We ran DFT (LDA) on TaSnS₂Se₂ [P3m1] (-2.4% (0001) biaxial strain) and found that its N(E) within ~0.2 eV of EF is 0.313 states/eV per atom.

When FeS [P6₃/mmc] is calculated with PW91, the N(E) within ~0.2 eV of EF is 1.038 states/eV per atom and the average electron speed at the Fermi level is 2.560 10⁵ m/s.

We ran PBE+D3(BJ) on AlB₃N₃P [P3m1] (at p = 0.5 GPa) and found that its N(E) within ~0.2 eV of EF is 0.092 states/eV per atom.

We ran LAK on In₂Cu [I4/mmm] and found that its N(E) within ~0.2 eV of EF is 0.352 states/eV per atom.

When ZrSnTe₄ [P3̄m1] (+1% (0001) biaxial strain) is calculated with DFT (LDA), the N(E) within ~0.2 eV of EF is 0.351 states/eV per atom.

When TaWAs₂ [Pmm2] (ε_biax = -3.6% in the (100) plane, all other strains zero) is calculated with LDA+SOC, the N(E) within ~0.2 eV of EF is 0.374 states/eV per atom and the average electron speed at the Fermi level is 4.309 10⁵ m/s.

When Cu₂SnHfO₄ [Cm] is calculated with LDA+U, the N(E) within ~0.2 eV of EF is 0.099 states/eV per atom.

When GeSn₃C₄ [Pmm2] is calculated with r²SCAN+rVV10, the N(E) within ~0.2 eV of EF is 0.259 states/eV per atom.

We ran DFT-PBEsol on Ta₃V₃GaGe [R3] (at p = 10 GPa) and found that its N(E) within ~0.2 eV of EF is 1.470 states/eV per atom.

When AgPb₃ [Pm3̄m] is calculated with r²SCAN+D3(BJ) (remark: doubtful: the k-mesh, or the interpolation on it, may be too coarse), the N(E) within ~0.2 eV of EF is 0.504 states/eV per atom and the average electron speed at the Fermi level is 6.991 10⁵ m/s.

When TiFe3N [Pm-3m] is calculated with rSCAN (remark: doubtful), the N(E) within ~0.2 eV of EF is 0.870 states/eV per atom, the spin polarisation near the Fermi level is -70.46 % and the maximum spin magnetic moment on a single atom is 2.161 Bohr magnetons.

When CoPdSi2 [P21] (+0.5% biaxial strain in the (001) plane) is calculated with DFT-PBE, the N(E) within ~0.2 eV of EF is 0.441 states/eV per atom, the strain energy per atom is 0.359 meV per atom and the average in-plane stress (tensile positive) is 0.941 GPa.